crystal; space group; method; bulk modulus B0 [GPa]
CaLu2Rh2GeSi2; Cmcm; r2SCAN meta-GGA; 104
Zr7C6; C2/m; r2SCAN meta-GGA; 194
CuPt₅Mn₂; #65; r2SCAN meta-GGA; 212
TaCuKRbSe₄; #22; r2SCAN+rVV10; 22